Calculated properties

InZnNd (space group P63/mmc, no. 194); DFT (r2SCAN); density 7.35 g/cm³; energy above competing phases -18 meV/atom; states at Fermi level 0.49 per eV per atom
hexagonal WSi2 (space group P6222); DFT (r2SCAN); density 9.96 g/cm³; energy above competing phases 72 meV/atom; cohesive energy 6.01 eV/atom [lab value: density 10.12 g/cm³ (CrSi2 type (C40), X-ray density)]